Simulation summary

[HISS] oxygen vacancy in amorphous In–Ga–Zn–O (In:Ga:Zn = 1:2:1), 171-atom sample no. 1 (remark: a learned potential made the glass; not checked against measurements): energy of the conduction band minimum relative to the (+2/0) transition level, between each charge state's most favourable site = 0.14 eV